Calculated properties

Q: What does r2SCAN give for Mg<sub>3</sub>Ni<sub>4</sub>ScTi<sub>8</sub>O<sub>24</sub> (R-3) (remark: the magnetic order is undecided)?
A: The net magnetization is 0.1 μ_B/atom.